* Ag2HfP2 (space group P-3m1, #164): PBEsol volume 17.6 Å³/atom